{"compound": "clean m-ZrO2(-111)", "system": "surface Zr atom (bonded to 5 O, and to F of the adsorbate; 1.0 Å below the adsorbate-free surface's top heavy atom) beside reacted NF3 (split into NO (with O from the slab, with no bond to the surface) and 3 × F (on Zr)), θ = 0.75 nm⁻²", "method": "HSE06 ΔSCF on r2SCAN+rVV10 geometries", "remark": "its lab check passed, but had no case like this; its calibration, in a metal, may not carry over; other products may be lower; less sure for a transition metal in a compound", "Zr 3d5/2 core ionization energy (relative to the vacuum level of the surface with no adsorbate, calibrated using one experimental peak) [eV]": 187.20}